With HSE06+D3(BJ), we obtain for I substituting for Te (site 1 of 3) in Mo4Se5Te3 (space group P1) (1 in 6) (remark: doubtful: it includes the strain energy of another functional's geometry) a substitutional energy of 0.89 eV.